Simulation summary

formula & case & functional & remark & ΔE_ads (negative means binding) [eV] \\
\hline
acetic acid adsorbed on amorphous SiO2 with 4.1 Si-CH3 per nm² & molecularly adsorbed at 0.69 per nm² & RPBE-D3//r2SCAN+rVV10 & not checked against measurements; one small patch, and a learned potential made the glass; at best metastable, as a reacted form is lower in r2SCAN+rVV10 & -0.54 \\
AlMe2Cl adsorbed on fluorinated α-Al2O3(0001), with 15.3 bridging F per nm² & molecularly adsorbed at 0.73 per nm² & rev-vdW-DF2//r2SCAN+rVV10 & not checked against measurements; counts from the monomer, though the vapour can be largely dimers & -0.35 \\